Computed values

* β1-Cu3Al, +2% [001] uniaxial strain, lateral dimensions fixed: hybrid DFT (HSE06) (remark: without LO-TO splitting) highest phonon wavenumber at q = 0 (without LO–TO splitting) 271 cm^-1
* L12 TaCo3 in #221, (001) biaxial strain, ε = +1.5%: EAM (force field) (remark: without LO-TO splitting) highest phonon wavenumber at q = 0 (without LO–TO splitting) 283 cm^-1
* tetragonal perovskite potassium niobium oxide, +2% [001] uniaxial strain, lateral dimensions fixed: hybrid DFT (HSE06) frequency of the lowest Γ-point optical mode (negative values denote imaginary frequencies) -100.9 cm^-1
* MgZn3S2Se2 in #160, -0.5% axial strain in the [0001] direction: DFT (r2SCAN) mean transverse normal strain 0.128 %